Simulation summary

Crystal & System & Functional & Remark & Surface reaction barrier from the adsorbed reactant, E$_{act}$ [eV] & Transition-state energy relative to the separated reactants [eV] & Reverse reaction barrier relative to the adsorbed product state [eV] & Overall reaction barrier, maximum energy rise from any state to a subsequent state, including product desorption [eV] \\
\hline
α-cristobalite SiO$_{2}$(101) with 4.9 Q3 silanols (single Si-OH) per nm² & reaction O-SiCl3* + H → O-SiCl2* + HCl (ligand's removal by a hydrogen atom; following O-H* + SiCl4 → O-SiCl3* + HCl; the grafted Si is bonded to one O of the surface), 1.63 nm² cell & ωB97M-V//r2SCAN+rVV10 with a CCSD(T) cluster correction & not checked against measurements & 0.87 & 0.89 & 0.82 & 0.89 \\